DFT results

At the r2SCAN level, a Ga atom (bonded to 5 O; 2.94 Å from the defect) at an O vacancy holding one H (charge -1; as H on metal; the missing O was bonded to 3 Ga; nearest metals Ga at 1.3 Å, Ga at 1.6 Å, Ga at 2.6 Å, Ga at 3.5 Å and Ga at 3.5 Å) in amorphous Ga2O3 (remark: such values missed their lab check; a learned potential made the glass; metals trap two of the electrons, and in HSE06 such forms are almost never as stable as charge +1) shows a C_Q (e²qQ/h) of ⁷¹Ga of -12.6 MHz and an electric field gradient asymmetry parameter of 0.78. According to r2SCAN, a Ga atom (neighbours O at 1.83, 1.83 and 1.86 Å; H at 1.63 Å; nearest metal Zn at 3.09 Å; 1.63 Å from the defect) at an O vacancy holding two H (charge 0; as two H on metals; the missing O was bonded to 1 Ga and 2 Zn; nearest metals Zn at 1.7 Å, Ga at 2.2 Å, Zn at 2.6 Å, Zn at 3.3 Å and Ga at 3.7 Å) in a-InGaZnO4 at a low density of 5.53 g/cm³ (remark: such values missed their lab check; a learned potential made the glass; includes a lasting rearrangement of the glass) has a C_Q (e²qQ/h) of ⁷¹Ga of 7.2 MHz and an electric field gradient asymmetry parameter of 0.82.